Computed values

| Formula | System | Functional | Remark | Quadrupole coupling C_Q of ¹⁷O [MHz] |
|---|---|---|---|---|
| amorphous InGaZnO4 of low density (5.24 g/cm³) | O atom (bonded to 1 In, 1 Ga and 1 Zn at 1.88 to 2.06 Å), defect-free, quenched sample 3 | HSE06 on r²SCAN geometries | such values missed their lab check; a learned potential made the glass | -4.74 |
| amorphous InGaZnO_x (In/Ga/Zn molar ratio 1/1/4) | O atom (bonded to 1 In and 3 Zn; 2.98 Å from the defect) at an O vacancy holding two H (charge +2; as one H on metal and a hydroxyl; the missing O was bonded to 4 Zn; nearest metals Zn at 2.0 Å, Zn at 2.3 Å, Zn at 2.3 Å, Zn at 2.3 Å and Zn at 3.5 Å) | LAK on r²SCAN geometries | such values missed their lab check; a learned potential made the glass | 2.55 |